First-principles data

Compound; Symmetry; System; Method; Remark; Result
Na2ZnSi2O6; Fdd2; selenium on the oxygen site (SeO) (site 2 of 3), 1 in 24; r2SCAN; -; "computed widest DOS gap near the Fermi level EF 3.641 eV; computed gap between the highest occupied and lowest unoccupied levels 3.641 eV"
CaH12O6Cl2; P321; -; HSE06; -; "computed widest DOS gap near the Fermi level EF 6.653 eV; computed gap between the highest occupied and lowest unoccupied levels 6.653 eV"
theta-MnN; I4/mmm; Zn substituting for Mn, 1 in 16; PBEsol+DMFT; -; "largest screened d-shell local moment in the paramagnetic phase 3.746 μB; maximum equal-time d-shell moment 3.918 μB"
Pt2Ga2Al; P-3m1; -; r²SCAN+SOC; -; near-Fermi-level density of states (DOS, window half-width ≈ 0.2 eV) 0.182 states/eV per atom
Y5ScSb6; C2/m; tellurium on the antimony site (TeSb) (site 2 of 2), 1 in 18; HSE06; -; substitution energy -0.79 eV
RbKAuP; P21/m; zinc on the gold site (ZnAu), 1 in 8; PET-MAD-S 1.6 (machine-learned potential); -; substitution energy 0.43 eV
LaTiSb2; P4/nmm; neutral titanium vacancy (VTi), 32-atom cell; PBEsol; -; near-Fermi-level density of states (DOS, window half-width ≈ 0.4 eV) 0.781 states/eV per atom
BiAsTe3; P21/m; -; HSE06; doubtful: it includes the strain energy of another functional's geometry; heat of formation -0.07 eV per atom